DFT results

When the face-centered cubic Al(001) surface (4.0 Å film) is calculated with PBE (remark: doubtful: the k-mesh, or the interpolation on it, may be too coarse), the D(E) averaged from about 0.2 eV below to about 0.2 eV above E_F is 0.427 states/eV per atom.